Simulation summary

r2SCAN meta-GGA gives V2FePd5 in I4/mmm (remark: doubtful) a B0 of 170 GPa.